First-principles data

r2SCAN run on La2MgGa [P4/mmm] (remark: metallic, and in good metals electrons carry most of the heat) finished: B/G ratio = 2.01, vl = 3.61 km/s, transverse elastic wave velocity vt = 1.97 km/s, Debye-averaged speed of sound = 2.20 km/s, Debye temp. = 213 K, κL,min = 0.44 W/mK
r2SCAN run on CaPt2AlGe [P4/nmm, No. 129] (remark: metallic, and in good metals electrons carry most of the heat) finished: B/G ratio = 6.00, vl = 3.80 km/s, transverse elastic wave velocity vt = 1.40 km/s, Debye-averaged speed of sound = 1.59 km/s, Debye temp. = 179 K, κL,min = 0.53 W/mK
r2SCAN run on LaYMn4Ge4 [P4/mmm] (remark: metallic, and in good metals electrons carry most of the heat) finished: B/G ratio = 1.50, vl = 4.87 km/s, transverse elastic wave velocity vt = 2.89 km/s, Debye-averaged speed of sound = 3.20 km/s, Debye temp. = 358 K, κL,min = 0.84 W/mK
r2SCAN run on CaRuRh2Ga4 [R-3m] (remark: metallic, and in good metals electrons carry most of the heat) finished: B/G ratio = 1.86, vl = 4.79 km/s, transverse elastic wave velocity vt = 2.68 km/s, Debye-averaged speed of sound = 2.98 km/s, Debye temp. = 347 K, κL,min = 0.86 W/mK
r2SCAN run on MgFe2Pd9 [P4/mmm, No. 123] (remark: metallic, and in good metals electrons carry most of the heat) finished: B/G ratio = 2.82, vl = 4.89 km/s, transverse elastic wave velocity vt = 2.40 km/s, Debye-averaged speed of sound = 2.70 km/s, Debye temp. = 328 K, κL,min = 0.90 W/mK
r2SCAN run on La2AuO4 [Cmce, No. 64] (remark: metallic, and in good metals electrons carry most of the heat) finished: B/G ratio = 4.52, vl = 4.43 km/s, transverse elastic wave velocity vt = 1.83 km/s, Debye-averaged speed of sound = 2.07 km/s, Debye temp. = 246 K, κL,min = 0.72 W/mK
r2SCAN run on Sc6Mg5In [Cmmm, No. 65] (remark: metallic, and in good metals electrons carry most of the heat) finished: B/G ratio = 1.62, vl = 5.75 km/s, transverse elastic wave velocity vt = 3.34 km/s, Debye-averaged speed of sound = 3.71 km/s, Debye temp. = 389 K, κL,min = 0.86 W/mK
r2SCAN run on La4Ir6O19 [I23, No. 197] finished: B/G ratio = 2.17, vl = 4.97 km/s, transverse elastic wave velocity vt = 2.65 km/s, Debye-averaged speed of sound = 2.96 km/s, Debye temp. = 377 K, κL,min = 1.0 W/mK
r2SCAN run on W2MoSi6 [C222] finished: B/G ratio = 1.40, vl = 7.21 km/s, transverse elastic wave velocity vt = 4.36 km/s, Debye-averaged speed of sound = 4.82 km/s, Debye temp. = 605 K, κL,min = 1.6 W/mK
r2SCAN run on Sr2ZnS3 [Pnma] finished: B/G ratio = 1.66, vl = 4.90 km/s, transverse elastic wave velocity vt = 2.83 km/s, Debye-averaged speed of sound = 3.14 km/s, Debye temp. = 326 K, κL,min = 0.71 W/mK
r2SCAN run on CaPdIn [P-62m, No. 189] (remark: metallic, and in good metals electrons carry most of the heat) finished: B/G ratio = 3.11, vl = 3.91 km/s, transverse elastic wave velocity vt = 1.85 km/s, Debye-averaged speed of sound = 2.09 km/s, Debye temp. = 220 K, κL,min = 0.53 W/mK
r2SCAN run on Nd5Cu5O13 [P2/m, No. 10] finished: B/G ratio = 2.34, vl = 5.79 km/s, transverse elastic wave velocity vt = 3.02 km/s, Debye-averaged speed of sound = 3.38 km/s, Debye temp. = 443 K, κL,min = 1.3 W/mK